Crystal, Case, Theory, Remark, Conduction band minimum of the slab's upper half relative to vacuum [eV]
"SiO2(0001) (α-quartz, initially bare, Si-O-Si terminated) after O → 2 Cl substitution at 3.5 sites/nm²", "periodic surface cell, 1.44 nm² in area", r2SCAN+rVV10, "a rebuilt layer, which a real surface needn't reach", -1.52